Calculated properties

Task: estimate the DFT (PBEsol) result for monoclinic GaAl<sub>2</sub>ZnTi<sub>2</sub> (P2/m).
Answer: volume per atom 15.2 Å³ per atom